Computed values

Crystal & Space group & Method & Remark & Heat of formation [eV/atom] \\
\hline
PdFePt3Ni3 & P-4m2 & PET-OMat-S (machine-learned potential) & - & -0.1 \\
Co$_{6}$MoNb & P4/mmm & DFT-PBE & doubtful: it includes the strain energy of another functional's geometry & 0.0 \\
PtS$_{4}$W & P2/m & DFT-PBE & doubtful: it includes the strain energy of another functional's geometry & -0.3 \\
Ga$_{2}$InLu$_{2}$N$_{7}$Sc$_{2}$ & Imm2 & DFT-PBE & doubtful: it includes the strain energy of another functional's geometry & -0.9 \\
scandium orthotantalate & Cmmm & WC & - & -3.4 \\
cadmium metastannate & C2/m & MACE-MPA-0 (machine-learned potential) & - & -1.5 \\
GeS$_{4}$SbSc & I$\bar{4}$m2 & PET-OMAD-S (machine-learned potential) & - & -0.8 \\
Ba$_{2}$HfO$_{6}$Zr & P4/mmm & DFT-PBE & - & -3.3 \\
GaInO$_{3}$ & R3c & DFT-PBE & - & -1.7 \\
NaLaPI & P4/mmm & PBE+D3 & - & -1.4 \\
AuKLi$_{2}$O$_{2}$ & Imm2 & DFT-PBE & - & -1.0 \\
ScNbH2 & Pmmm & DFT (LDA) & doubtful: it includes the strain energy of another functional's geometry & -0.4 \\